We ran PET-OMat-S (machine-learned potential) on Nb3W2 [C2/m] (remark: without LO-TO splitting) and found that its highest phonon wavenumber at q = 0 (without LO–TO splitting) is 244 cm⁻¹.